Relaxed structures from a DFT study of the aqueous cleavage of the Zr-O bond of ZrF3-OSi(OH)3 (a cluster model of a silicate of Zr) by HCl; 3 further explicit waters, its parts already together

They can include metastable forms and fragments. Learned potentials proposed many of the starting structures.

The reactants' complex (1 Cl, 3 F, 10 H, 7 O, 1 Si and 1 Zr atoms, singlet), relaxed in B3LYP-D4 in a continuum of water:
23
pbc="F F F"
O -1.705 2.06 0.191
Si -0.361 1.956 1.175
O -0.635 2.651 2.624
O 0.873 2.829 0.561
O -0.062 0.376 1.241
Zr 0.218 -1.54 0.821
F -0.99 -1.607 -0.842
F -1.202 -2.33 1.935
F 1.693 -2.045 2.037
Cl 1.355 1.656 -2.339
O 1.833 -0.854 -0.622
O 0.749 -3.579 -0.08
O -1.424 0.632 -1.953
H -2.111 2.929 0.043
H -1.314 2.278 3.206
H 1.147 2.583 -0.351
H 1.203 -4.279 0.419
H 1.707 -0.05 -1.194
H 2.297 -1.515 -1.162
H -1.296 -0.305 -1.587
H 0.202 -4.017 -0.753
H -1.676 1.208 -1.149
H -0.5 0.962 -2.22

The products' complex (1 Cl, 3 F, 10 H, 7 O, 1 Si and 1 Zr atoms, singlet), relaxed in B3LYP-D4 in a continuum of water:
23
pbc="F F F"
O -1.811 0.995 1.137
Si -1.502 1.851 -0.211
O -1.288 0.719 -1.402
O -2.755 2.849 -0.523
O -0.228 2.854 -0.115
Zr 0.605 -2.465 0.619
F -0.037 -0.923 1.728
F 1.931 -2.945 1.984
F -0.716 -3.816 1.14
Cl 1.689 -3.863 -1.134
O 2.082 1.61 0.629
O 1.777 -0.838 -0.341
O -0.956 -1.849 -0.874
H -1.191 0.277 1.395
H -0.961 0.997 -2.271
H -3.637 2.471 -0.65
H -1.82 -2.29 -0.919
H 0.642 2.464 0.147
H 1.901 0.088 0.021
H 2.302 -0.922 -1.151
H 2.895 2.034 0.307
H -1.094 -0.889 -1.113
H 2.171 1.592 1.597

An intermediate (1 Cl, 3 F, 10 H, 7 O, 1 Si and 1 Zr atoms, singlet), relaxed in B3LYP-D4 in a continuum of water:
23
pbc="F F F"
O 0.626 0.945 -2.137
Si -0.794 0.206 -1.749
O -1.682 1.39 -0.995
O -1.471 -0.274 -3.154
O -0.624 -0.956 -0.665
Zr -0.276 -2.101 0.956
F -2.021 -3.015 1.066
F -0.979 -0.58 2.185
F 0.581 -3.536 -0.122
Cl 0.618 -3.209 3.065
O 1.674 1.589 0.38
O 1.725 -1.021 1.066
O -0.7 1.789 1.404
H 1.255 0.488 -2.716
H -1.963 2.168 -1.503
H -2.248 -0.854 -3.132
H -1.198 1.758 0.523
H 1.507 1.547 -0.59
H 2.319 -1.175 1.817
H 1.788 -0.055 0.838
H -0.834 0.865 1.815
H 0.279 1.832 1.13
H 2.417 2.197 0.518

An intermediate (1 Cl, 3 F, 10 H, 7 O, 1 Si and 1 Zr atoms, singlet), relaxed in B3LYP-D4 in a continuum of water:
23
pbc="F F F"
O -1.117 -2.956 1.326
Si 0.27 -2.308 0.774
O 1.505 -2.499 1.817
O 0.498 -3.096 -0.634
O 0.107 -0.67 0.528
Zr 1.652 0.974 0.304
F 2.43 0.084 1.899
F 0.35 2.161 1.171
F 3.081 2.301 0.126
Cl 2.796 -0.665 -1.241
O 0.58 1.548 -1.547
O -1.893 2.446 -1.379
O -2.249 0.107 0.04
H -1.402 -2.767 2.232
H 1.997 -1.695 2.075
H 1.22 -2.771 -1.197
H -2.388 2.559 -2.207
H -0.349 1.93 -1.535
H 0.715 1.119 -2.407
H -1.983 3.289 -0.903
H -0.86 -0.334 0.332
H -2.738 0.272 0.861
H -2.221 0.972 -0.433

The reactants' complex (1 Cl, 3 F, 10 H, 7 O, 1 Si and 1 Zr atoms, singlet), relaxed in B3LYP-D4 in a continuum of water:
23
pbc="F F F"
O 1.102 0.246 -2.531
Si 1.178 -1.032 -1.539
O 0.46 -2.341 -2.176
O 2.742 -1.357 -1.235
O 0.388 -0.658 -0.103
Zr -1.772 -0.706 0.573
F -2.001 -1.625 -1.155
F -1.591 -2.31 1.672
F -3.648 -0.328 0.935
Cl 0.747 2.935 -1.038
O -0.981 0.376 2.391
O -1.727 1.355 -0.262
O 1.404 1.175 1.422
H 1.031 1.15 -2.133
H -0.512 -2.373 -2.117
H 2.973 -2.144 -0.718
H 0.911 -0.038 0.509
H -0.1 0.814 2.259
H -0.938 -0.096 3.239
H -2.426 1.999 -0.061
H -0.909 1.876 -0.514
H 1.375 1.92 0.774
H 2.294 1.162 1.806
